Computed values

InGaZnO4 (amorphous, low density, 5.53 g/cm³), O atom (bonded to 1 In and 2 Ga; 3.08 Å from the defect) at an O vacancy holding two H (charge +2; as one H on metal and a hydroxyl; the missing O was bonded to 1 Ga and 2 Zn; nearest metals Ga at 2.1 Å, Zn at 2.2 Å, Zn at 2.5 Å, Zn at 3.3 Å and Ga at 3.9 Å); LAK on r2SCAN geometries (remark: such values missed their lab check; a learned potential made the glass); nuclear quadrupole coupling constant C_Q of ¹⁷O: 5.12 MHz